Compound & Symmetry & Method & Volume [Å³/atom] \\
\hline
ZrTa5Al3C3 & Cm & DFT-r2SCAN & 14.7 \\
GaAl3As4 & #215 & DFT-r2SCAN & 22.9 \\